DFT results

crystal & symmetry & functional & remark & result \\
\hline
rhombohedral Mg$_{5}$STe$_{4}$ & R3m, #160 & PET-MAD-S 1.6 (machine-learned potential) & - & frequency of the lowest Γ-point optical mode (negative values denote imaginary frequencies) 25.81 cm-1; lattice thermal conductivity (κ$_{xx}$ + κ$_{yy}$ + κ$_{zz}$)/3 at room temperature 7.729 W m-1 K-1; phonon thermal conductivity κ$_{ph}$ in the plane normal to c at room temperature 8.684 W m-1 K-1; mean κ$_{lat}$ of the monoisotopic crystal at room temperature 8.029 W m-1 K-1 \\
trigonal BiNiBaO$_{6}$ & P312, #149 & r2SCAN+rVV10 & - & V/N 15.1 Å^3/atom \\
tetragonal RhAlTi$_{2}$ & P4/mmm, #123 & AM05 & without LO-TO splitting & highest phonon wavenumber at q = 0 (without LO–TO splitting) 365 cm-1 \\
trigonal ZrCu$_{2}$P$_{2}$ & P$\bar{3}$m1, #164 & OFR2 & - & V/N 15.2 Å^3/atom \\
triclinic PbCuAsO$_{4}$ & P$\bar{1}$, #2 & r²SCAN & - & heat of formation -1.24 eV atom⁻¹ \\
tetragonal Au$_{2}$MgS$_{4}$ & I4$_{1}$/a, #88 & GGA-PBEsol & - & calculated energy gap 0.70 eV \\
trigonal Mg$_{3}$Sn$_{3}$Se$_{5}$Te & P3m1, #156 & r²SCAN & - & density 4.031 g/cm3; mean NN distance 2.699 angstrom; lattice parameter a 4.311 angstrom; unit-cell parameter c 24.36 angstrom; avg. NN distance at the Sn site (4 neighbors) 2.958 angstrom \\
tetragonal In$_{3}$MgBa & I$\bar{4}$m2, #119 & GGA-PBEsol & - & V/N 28.5 Å^3/atom \\